We ran r²SCAN on a free-standing 0.74 nm thick (010) film of Ni2Si (Pnma) (4 atomic layers) and found that its relaxed interlayer distance between layers 1 and 2 from the top is 1.838 Å, its relaxed interlayer distance between layers 2 and 3 from the top is 1.832 Å and its relaxed interlayer distance between layers 3 and 4 from the top is 1.838 Å.

When a free-standing 1.13 nm thick (11-20) film of MoP (P-6m2) (7 atomic layers, with 5.6 Cl atoms/nm² adsorbed in an ordered layer on the top face) is calculated with r²SCAN (remark: magnetic here, unlike the bulk, perhaps spuriously), the relaxed interlayer distance between layers 1 and 2 from the top is 1.621 Å, the relaxed interlayer distance between layers 2 and 3 from the top is 1.591 Å and the relaxed interlayer distance between layers 3 and 4 from the top is 1.629 Å.